Ra2ScO3F (I4mm) / r2SCAN shifted to the HSE06 gap / refractive index perpendicular to the c axis at 589 nm: 1.94 / refractive index nc at 589 nm: 1.95
C6H11Cl3O2 (P21, no. 4) / r2SCAN+rVV10 / conduction-band effective mass: 13.00 m₀
Ca2Au2Sb (Immm) / r2SCAN+rVV10 / lightness (L*): 79 / a* value: -6 / color parameter b*: 0.00 / C* value in CIELAB color space: 6
Sr2Cu4Ga3Ge (P-4m2) / r2SCAN / ε′(633 nm): -15 / dielectric loss factor ε″ at 633 nm wavelength: 14
BaAg2VSe3S (P1, no. 1) / r2SCAN+rVV10 / V/N: 25 Å³ per atom
Ca2Mg3Ag (P63/mmc, no. 194) / r2SCAN / reflectance at 450 nm: 66 % / reflectance at 550 nm: 82 % / reflectance at 633 nm: 83 % / reflectance at 650 nm: 83 %
Tl3Bi3NpS8 (R-3m, no. 166) / r2SCAN+rVV10 shifted to the HSE06 gap / static index of refraction (electronic only): 3.13 / high-frequency relative permittivity: 9.80 / real part of the complex refractive index at 589 nm: 3.71 / long-wavelength birefringence: 0.036 / birefringence at a wavelength of 589 nm: 0.031 / direct optical absorption onset E_onset at 1 μm⁻¹: 1.70 eV
CaLa2Pd4Ga3 (P-4m2, no. 115) / r2SCAN / shortest Pd–Ga bond length: 2.53 Å / shortest Ca–Pd bond length: 2.80 Å / shortest La–Ga bond length: 3.29 Å